Simulation summary

HSE gives the orthorhombic CaLaSi2 (001) surface [Cmcm, no. 63] (slab thickness = 16.4 Å) (remark: doubtful: it includes the strain energy of another functional's geometry) a surface energy per unit area of 0.99 J/m^2.
r²SCAN+D3(BJ) gives an isolated sheet of trigonal CeH2P2O6 [P-3m1, no. 164] (thickness 1 layer) a cleaving energy of 0.27 J/m^2.
HSE predicts that Re substituting for Zn (site 3 of 3) in Zn3Mo2O9 [P21/m] (1 in 6) has a cell parameter a of 8.150 Å, a unit-cell edge length b of 7.052 Å, a c-axis lattice parameter of 8.311 Å, an average distance from the dopant site to its 5 nearest neighbors of 2.009 Å and a volume change per atom of 0.267 %.
rev-vdW-DF2 predicts that a neutral platinum-site vacancy (site 1 of 5) in trigonal Pt5Se8Te2 [P3m1, no. 156] (45-atom cell, chemical potentials of the pure elements) (remark: doubtful: it includes the strain energy of another functional's geometry) has a defect formation energy of 2.36 eV.
MACE-MPA-0 (machine-learned potential) predicts that a nickel-on-palladium substitution (next to 2 Bi, 2 Mn and 8 Pd) in tetragonal MnPd6Bi [P4/mmm, no. 123] (site fraction 1/24) has a substitution energy E_sub of 0.65 eV.
r²SCAN predicts that tetragonal Ti2Ru4SnGe [P4/mmm, no. 123] has a ΔE_mix vs. Fm-3m TiRu2Ge and Fm-3m TiRu2Sn of 15.35 meV/atom.
HSE predicts that a neutral Pb-on-Sn antisite (next to 1 Se and 5 Te) in Pb2SnSeTe2 [P1] (24-atom cell, from the pure elements) (remark: doubtful: it includes the strain energy of another functional's geometry) has a defect formation energy of -0.35 eV.
optB88-vdW predicts that an antimony-on-selenium substitution (site 3 of 4) in orthorhombic Ti2WMoSe8 [Imm2, no. 44] (site fraction 1/16) has a DOS within ~0.4 eV of E_F of 0.360 states/eV per atom.
BLYP predicts that the hexagonal SrPdP (11-20) surface [P63/mmc, no. 194] (slab thickness = 8.2 Å) has a DOS within ~0.2 eV of E_F of 0.712 states/eV per atom.
DFT-LDA predicts that a neutral calcium-site vacancy (next to 9 Ca and 3 Mg) in hexagonal Ca5Mg [P-62m, no. 189] (36-atom supercell) has a DOS within ~0.4 eV of E_F of 1.178 states/eV per atom.
r²SCAN+SOC gives a neutral Y-on-Ru antisite (site 2 of 2) in Y5Ru2Au [Fmmm] (32-atom cell, from the pure elements) (remark: doubtful: it includes the strain energy of another functional's geometry) a defect formation energy of 2.68 eV.
GGA-PBEsol predicts that tetragonal ZrTi3Pt4Pd8 [I4/mmm, no. 139] has a volume of 14.9 Å3/atom.
HSE predicts that a neutral H interstitial in La2WO6 [P21/c] (36-atom cell, from the pure elements) has a defect formation energy of 0.57 eV.
GGA-PBEsol predicts that the tetragonal CaRuCoSi2 (100) surface [I-4m2, no. 119] (slab thickness = 6.0 Å) has a surface energy per unit area of 2.08 J/m^2.
HSE gives orthorhombic Nb7ReRh8 [Fmmm, no. 69] (dopants close together) a DOS within ~0.4 eV of E_F of 0.613 states/eV per atom.
r²SCAN gives the triclinic ZnVO3 (001) surface [P-1, no. 2] (slab thickness = 15.0 Å) an E_vac − E_VBM of 5.31 eV.